Calculated properties

LAK on r²SCAN geometries predicts that an O atom (bonded to 1 In, 1 Ga and 2 Zn; 2.58 Å from the defect) at interstitial H (charge -1; as H on metal; nearest metals In at 1.9 Å, In at 2.1 Å, Zn at 2.7 Å, Zn at 2.9 Å and In at 3.1 Å) in amorphous oxide with a metal composition of In:Ga:Zn = 5:1:6 (remark: such values missed their lab check; a learned potential made the glass; usually not the lowest form at this charge) has a ¹⁷O quadrupolar coupling constant C_Q of -3.87 MHz.

LAK on r²SCAN geometries predicts that an O atom (bonded to 4 Ga; to 3 Ga without the defect; 3.86 Å from the defect) at an O vacancy with one H 2.8 Å away (charge -1; as H on metal; the missing O was bonded to 3 In; the metals nearest to the vacant site are In at 1.9 Å, In at 2.0 Å, In at 2.5 Å, In at 3.1 Å and In at 3.2 Å) in amorphous oxide with a metal composition of In:Ga:Zn = 4:2:3 (remark: such values missed their lab check; a learned potential made the glass; metals trap two of the electrons, and in HSE06 such forms are almost never as stable as charge +1) has a ¹⁷O quadrupolar coupling constant C_Q of -2.77 MHz.

HSE06 on r²SCAN geometries gives an O atom (bonded to 3 Ga; to 1 In and 3 Ga without the defect; 2.48 Å from the defect) at an O vacancy holding two H (charge 0; as two H on metals; the missing O was bonded to 3 Ga; nearest metals Ga at 1.9 Å, Ga at 2.3 Å, Ga at 2.7 Å, Ga at 3.0 Å and Ga at 3.3 Å) in amorphous In-Ga oxide (In:Ga = 1:2) (remark: such values missed their lab check; a learned potential made the glass; includes a lasting rearrangement of the glass) a ¹⁷O quadrupolar coupling constant C_Q of 4.55 MHz.

HSE06 on r²SCAN geometries gives an O atom (bonded to 4 In at 2.14 to 2.35 Å) in a-In-Ga-O (cation ratio In:Ga = 3:1) (defect-free, quenched sample 5) (remark: such values missed their lab check; a learned potential made the glass) a ¹⁷O quadrupolar coupling constant C_Q of 2.21 MHz.

r2SCAN meta-GGA predicts that an O atom (bonded to 3 Ga; 2.52 Å from the defect) at an O vacancy (charge +2; the missing O was bonded to 3 Ga; nearest metals Ga at 2.0 Å, Ga at 2.1 Å, Ga at 2.7 Å, Ga at 2.9 Å and Ga at 3.3 Å) in a-Ga-Zn-O (cation ratio Ga:Zn = 5:1) (remark: such values missed their lab check; a learned potential made the glass; includes a lasting rearrangement of the glass) has a ¹⁷O quadrupolar coupling constant C_Q of 5.32 MHz and an asymmetry parameter η of the electric field gradient tensor of 0.55.

r2SCAN meta-GGA predicts that an O atom (bonded to 4 Zn; 3.19 Å from the defect) at an O vacancy holding two H (charge +2; as one H on metal and a hydroxyl; the missing O was bonded to 2 In and 2 Zn; nearest metals Zn at 1.9 Å, Zn at 1.9 Å, In at 2.6 Å, In at 2.9 Å and Zn at 3.3 Å) in a-In-Zn-O (cation ratio In:Zn = 1:5) (remark: such values missed their lab check; a learned potential made the glass) has a ¹⁷O quadrupolar coupling constant C_Q of -1.04 MHz and an asymmetry parameter η of the electric field gradient tensor of 0.48.

HSE06 on r²SCAN geometries predicts that an O atom (bonded to 3 Ga; 3.07 Å from the defect) at an O vacancy (charge +2; the missing O was bonded to 2 Ga and 1 Zn; nearest metals Zn at 2.2 Å, Ga at 2.7 Å, Ga at 3.3 Å, Ga at 3.5 Å and Zn at 3.5 Å) in a-Ga-Zn-O (cation ratio Ga:Zn = 2:1) (remark: such values missed their lab check; a learned potential made the glass) has a ¹⁷O quadrupolar coupling constant C_Q of 5.16 MHz.

LAK on r²SCAN geometries gives an O atom (bonded to 1 Ga and 3 Zn; 3.61 Å from the defect) at interstitial H (charge +1; as a hydroxyl; nearest metals Zn at 2.3 Å, Zn at 2.4 Å, Zn at 2.4 Å, Zn at 2.6 Å and Ga at 3.6 Å) in a-Ga-Zn-O (cation ratio Ga:Zn = 1:1) (remark: such values missed their lab check; a learned potential made the glass) a ¹⁷O quadrupolar coupling constant C_Q of 3.12 MHz.

r2SCAN meta-GGA gives an O atom (bonded to 3 In and 1 Zn at 2.07 to 2.20 Å) in amorphous oxide with a metal composition of In:Ga:Zn = 2:1:1 (defect-free, quenched sample 8) (remark: such values missed their lab check; a learned potential made the glass) a ¹⁷O quadrupolar coupling constant C_Q of -1.83 MHz and an asymmetry parameter η of the electric field gradient tensor of 0.27.

LAK on r²SCAN geometries predicts that an O atom (bonded to 3 Ga; 2.91 Å from the defect) at an O vacancy (charge +2; the missing O was bonded to 3 Ga; nearest metals Ga at 1.8 Å, Ga at 2.1 Å, Ga at 2.4 Å, Ga at 2.8 Å and Ga at 3.3 Å) in Ga₂O₃ in the amorphous phase (remark: such values missed their lab check; a learned potential made the glass; the structure isn't a minimum in HSE06; includes a lasting rearrangement of the glass) has a ¹⁷O quadrupolar coupling constant C_Q of 5.06 MHz.

r2SCAN meta-GGA gives an O atom (bonded to 1 In, 1 Ga and 1 Zn; 3.61 Å from the defect) at interstitial H (charge +1; as a hydroxyl; nearest metals In at 2.5 Å, In at 2.6 Å, Zn at 2.6 Å, In at 2.7 Å and Zn at 2.7 Å) in amorphous oxide with a metal composition of In:Ga:Zn = 5:1:3 (remark: such values missed their lab check; a learned potential made the glass) a ¹⁷O quadrupolar coupling constant C_Q of 5.37 MHz and an asymmetry parameter η of the electric field gradient tensor of 0.08.

r2SCAN meta-GGA predicts that an O atom (bonded to 1 In and 2 Ga at 1.87 to 2.06 Å) in a-In-Ga-O (cation ratio In:Ga = 1:1) (defect-free, quenched sample 6) (remark: such values missed their lab check; a learned potential made the glass) has a ¹⁷O quadrupolar coupling constant C_Q of 3.83 MHz and an asymmetry parameter η of the electric field gradient tensor of 0.39.

HSE06 on r²SCAN geometries gives an O atom (bonded to 1 Ga and 3 Zn at 1.87 to 2.12 Å) in amorphous Ga-Zn oxide (Ga:Zn = 1:5) (defect-free, quenched sample 4) (remark: such values missed their lab check; a learned potential made the glass) a ¹⁷O quadrupolar coupling constant C_Q of -3.18 MHz.

HSE06 on r²SCAN geometries predicts that an O atom (bonded to 3 Ga; 2.67 Å from the defect) at an O vacancy (charge 0; the missing O was bonded to 3 Ga; nearest metals Ga at 1.5 Å, Ga at 1.6 Å, Ga at 2.6 Å, Ga at 3.5 Å and Zn at 3.5 Å) in amorphous oxide with a metal composition of In:Ga:Zn = 1:4:1 (remark: such values missed their lab check; a learned potential made the glass) has a ¹⁷O quadrupolar coupling constant C_Q of 6.68 MHz.

r2SCAN meta-GGA gives an O atom (bonded to 1 In, 1 Ga and 1 Zn at 1.84 to 2.20 Å) in amorphous oxide with a metal composition of In:Ga:Zn = 2:3:1 (defect-free, quenched sample 6) (remark: such values missed their lab check; a learned potential made the glass) a ¹⁷O quadrupolar coupling constant C_Q of 4.23 MHz and an asymmetry parameter η of the electric field gradient tensor of 0.72.

LAK on r²SCAN geometries predicts that an O atom (of a hydroxyl; neighbours Zn at 2.01 Å (which has 5 O), In at 2.16 Å (6 O); H at 0.971 Å; 0.97 Å from the defect) at interstitial H (charge -1; as a hydroxyl; nearest metals Zn at 2.2 Å, In at 2.5 Å, Zn at 2.5 Å, Zn at 2.6 Å and Zn at 2.7 Å) in a-In-Zn-O (cation ratio In:Zn = 1:2) (remark: such values missed their lab check; a learned potential made the glass; it may ionize in a larger cell; metals trap two of the electrons, and in HSE06 such forms are almost never as stable as charge +1; includes a lasting rearrangement of the glass) has a ¹⁷O quadrupolar coupling constant C_Q of -6.44 MHz and an asymmetry parameter η of the electric field gradient tensor of 0.46.

r2SCAN meta-GGA gives an O atom (bonded to 1 Ga and 2 Zn; 3.54 Å from the defect) at interstitial H (charge +1; as a hydroxyl; nearest metals Zn at 2.3 Å, In at 2.4 Å, In at 2.6 Å, In at 2.7 Å and In at 3.5 Å) in amorphous oxide with a metal composition of In:Ga:Zn = 3:2:1 (remark: such values missed their lab check; a learned potential made the glass) a ¹⁷O quadrupolar coupling constant C_Q of -4.56 MHz and an asymmetry parameter η of the electric field gradient tensor of 0.81.

r2SCAN meta-GGA gives an O atom (bonded to 2 In and 2 Ga at 2.03 to 2.25 Å) in amorphous oxide with a metal composition of In:Ga:Zn = 2:1:3 (defect-free, quenched sample 4) (remark: such values missed their lab check; a learned potential made the glass) a ¹⁷O quadrupolar coupling constant C_Q of 3.35 MHz and an asymmetry parameter η of the electric field gradient tensor of 0.32.

LAK on r²SCAN geometries predicts that an O atom (bonded to 2 In, 1 Ga and 1 Zn; to 1 In, 1 Ga and 1 Zn without the defect; 3.84 Å from the defect) at interstitial H (charge -1; as a hydroxyl; nearest metals Zn at 2.3 Å, Zn at 2.4 Å, In at 3.0 Å, Ga at 3.0 Å and In at 3.0 Å) in a-InGaZnO₄ (cooling rate 270 K/ps) (remark: such values missed their lab check; a learned potential made the glass; metals trap two of the electrons, and in HSE06 such forms are almost never as stable as charge +1) has a ¹⁷O quadrupolar coupling constant C_Q of 3.46 MHz.

HSE06 on r²SCAN geometries gives an O atom (neighbours Ga at 1.87 Å (which has 5 O), In at 2.04 Å (4 O), In at 2.07 Å (6 O); 2.73 Å from the defect) at interstitial H (charge -1; as H on metal; nearest metals Ga at 1.6 Å, In at 2.0 Å, In at 3.3 Å, Ga at 3.4 Å and Ga at 3.5 Å) in amorphous In-Ga oxide (In:Ga = 1:5) (remark: such values missed their lab check; a learned potential made the glass; usually not the lowest form at this charge) a ¹⁷O quadrupolar coupling constant C_Q of 6.42 MHz and an asymmetry parameter η of the electric field gradient tensor of 0.28.

HSE06 on r²SCAN geometries predicts that an O atom (bonded to 4 In; 3.56 Å from the defect) at interstitial H (charge +1; as a hydroxyl; nearest metals Zn at 2.5 Å, In at 2.6 Å, In at 2.7 Å, In at 2.9 Å and In at 3.1 Å) in a-In-Zn-O (cation ratio In:Zn = 5:1) (remark: such values missed their lab check; a learned potential made the glass) has a ¹⁷O quadrupolar coupling constant C_Q of 2.04 MHz.

r2SCAN meta-GGA predicts that an O atom (bonded to 1 In, 1 Ga and 2 Zn; 3.15 Å from the defect) at an O vacancy holding two H (charge +2; as one H on metal and a hydroxyl; the missing O was bonded to 3 In and 1 Zn; nearest metals In at 2.2 Å, In at 2.4 Å, Zn at 2.5 Å, In at 3.1 Å and In at 3.2 Å) in amorphous In-Ga-Zn oxide (In:Ga:Zn = 1:3:6) (remark: such values missed their lab check; a learned potential made the glass) has a ¹⁷O quadrupolar coupling constant C_Q of -1.41 MHz and an asymmetry parameter η of the electric field gradient tensor of 0.76.

r2SCAN meta-GGA gives an O atom (bonded to 3 In and 1 Zn; 2.97 Å from the defect) at an O vacancy holding one H (charge +1; as H on metal; the missing O was bonded to 3 In; nearest metals In at 1.9 Å, In at 2.3 Å, In at 2.6 Å, Zn at 3.3 Å and Zn at 3.3 Å) in a-In-Zn-O (cation ratio In:Zn = 1:1) (remark: such values missed their lab check; a learned potential made the glass; includes a lasting rearrangement of the glass) a ¹⁷O quadrupolar coupling constant C_Q of 1.37 MHz and an asymmetry parameter η of the electric field gradient tensor of 0.41.

r2SCAN meta-GGA gives an O atom (bonded to 4 In at 2.13 to 2.46 Å) in amorphous In-Ga-Zn oxide (In:Ga:Zn = 10:1:1) (defect-free, quenched sample 7) (remark: such values missed their lab check; a learned potential made the glass) a ¹⁷O quadrupolar coupling constant C_Q of -3.84 MHz and an asymmetry parameter η of the electric field gradient tensor of 0.72.